DFT results

With r2SCAN with a full core hole, we obtain for an O atom (neighbours Ga at 1.89 Å (which has 4 O), Zn at 2.00 Å (4 O), Zn at 2.12 Å (4 O), Zn at 2.13 Å (4 O); 2.41 Å from the defect) at an O vacancy (charge 0; the missing O was bonded to 1 In and 3 Zn; nearest metals In at 1.5 Å, Zn at 2.0 Å, Zn at 2.1 Å, Zn at 2.2 Å and Ga at 3.9 Å) in InGaZnO4 in the amorphous state (1 eV smearing, energy calibration from the experimental ZnO peak position) (remark: such values missed their lab check; a learned potential made the glass) an onset of the O K-edge absorption (where the cross-section reaches 0.25 Mb) of 532.27 eV, a centroid of the O K-edge absorption (over 528 to 548 eV) of 538.39 eV, a peak energy of the O K-edge absorption (1st of 2 peaks) of 534.8 eV and a peak energy of the O K-edge absorption (2nd of 2 peaks) of 545.0 eV.